Simulation summary

## a-InGaZnO4, O atom (bonded to 1 In and 2 Ga; 2.90 Å from the defect) at an O vacancy holding one H (charge +1; as H on metal; the missing O was bonded to 3 In and 1 Ga; nearest metals In at 2.2 Å, Ga at 2.3 Å, In at 2.3 Å, In at 2.7 Å and Ga at 3.6 Å)
LAK on r2SCAN geometries results
remark: such values missed their lab check; a learned potential made the glass
¹⁷O quadrupole coupling constant (C_Q): 4.73 MHz